DFT results

DFT (r2SCAN) predicts that SrAu2O4 (I4_1/a) (remark: without LO-TO splitting) has a highest optical phonon frequency at Γ of 624 1/cm.
DFT (r2SCAN) predicts that Pd8In2S (P4/mmm) has a ρa(300 K) of 26 μΩ cm and a resistivity parallel to c at 300 K of 31 μΩ cm.